Simulation summary

At the r²SCAN level, Cu2BiSbS2F4 (space group Amm2) shows an atomic volume of 17.2 Å3/atom.
At the r²SCAN level, RbYTlInI6 (space group R3) shows an atomic volume of 48.5 Å3/atom.
At the MACE-MPA-0 (machine-learned potential) level, Sr2Ni2Sb2N (space group P-1) shows an atomic volume of 21.7 Å3/atom.
According to r²SCAN, AgCuAl2Se4 (space group Amm2) has an atomic volume of 23.1 Å3/atom.
According to SevenNet-l3i5 (machine-learned potential), FePtO3 (space group Cmmm) has an atomic volume of 11.0 Å3/atom.
According to MACE-MPA-0 (machine-learned potential), PtAl4Si (space group R-3m) has an atomic volume of 17.5 Å3/atom.
According to r²SCAN, Li2SnS2Se (space group Cmc21) has an atomic volume of 23.3 Å3/atom.
At the r²SCAN level, Sc2HfGa (space group P4/mmm) shows an atomic volume of 21.0 Å3/atom.